A Mo atom (bonded to 2 O and 2 Cl, and to 2 O of the surface) of intact adsorbed MoO2Cl2 on hydroxylated monoclinic HfO2(-111), with 2.3 terminal OH, 2.3 bridging OH and 2.3 H2O per nm² (coverage 0.76 per nm²) was studied in r2SCAN on r2SCAN+rVV10 geometries (remark: a bond of the surface opens), where its Bader atomic charge q(Mo) in the electronic ground state equals 2.63 e.
Within r2SCAN on r2SCAN+rVV10 geometries, a surface Mo atom (bonded to 2 O and 10 Mo, and to N of the adsorbate; 1.0 Å below the adsorbate-free surface's top heavy atom) beside the adsorbed product of the step SiH3(NiPr2) → SiH3* + NiPr2* on Mo(110) slab with a p(2×1) array of O adatoms in threefold-coordinated hollows (½ monolayer) (θ = 0.89 nm⁻²) (remark: the product may have lower forms) is found to have a Bader atomic charge q(Mo) in the electronic ground state of 0.88 e and a q$_{Bader}$(Mo) with the core hole (hole charge included) of 0.41 e.